First-principles data

compound	case	functional	d(Ga–I) [angstrom]	length of the shortest Ga–OH₂ bond [angstrom]	longest Ga–OH2 bond length [angstrom]
GaI₂(H₂O)₄⁺ (aq)	geometry: octahedral, multiplicity: 1	B3LYP-D4/C-PCM with no outer waters	2.657	2.093	2.104